Crystal & Space group & Case & Functional & Result & experiment \\
\hline
InGaN2 (indium gallium nitride) & P-4m2 & +1.2% uniaxial strain parallel to [001] & PW91 & volume 14 A^3/atom & - \\
ScGa2AlN4 (scandium gallium aluminum nitride) & Cmmm & - & DFT-PBEsol & conduction-band effective mass 0.21 mₑ & - \\
GeSi3 & P-4m2 & (001) biaxial strain, ε = -0.8% & DFT (r2SCAN) & E_strain 1.472 meV atom⁻¹; ⟨σ∥⟩ (tension positive) -1.402 GPa & - \\
Pt & Fm-3m & at 10 gigapascals & DFT-PBEsol & electron-phonon coupling strength λ 0.491; electron mean free path λ (300 K) 6.731 nm & Pt (Fm-3m) at ambient pressure: electron–phonon coupling constant 0.6 (empirical, from tunnelling, Tc and specific heat) \\
Na2Te & Fm-3m & +1.6% uniaxial strain along [110] & GW (G0W0 from PBE) & calculated band-gap energy 3.5 eV & - \\
LuAuGe (lutetium gold germanide) & P6_3mc & in the unit cell of LaAuGe & DFT-PBEsol & average nearest-neighbor distance 2.793 angstrom; ⟨dNN⟩ (Lu site, 12-fold coordination) 3.271 angstrom & - \\
diamond (C) & - & - & DFT (LDA) & calculated band-gap energy 4.2 eV & band gap 5.4 eV (diamond, 298 K) \\
TaMo2 intermetallic & I4/mmm & - & DFT-PBEsol & lowest zone-center optical phonon frequency (negative if imaginary) 167.9 cm⁻¹; e-ph resistivity at room temperature (I ∥ ab) 3.687 micro-ohm cm; ρc (phonon-limited, 300 K) 4.369 micro-ohm cm; electron-phonon coupling strength λ 0.192; electron mean free path λ (300 K) 23.75 nm & - \\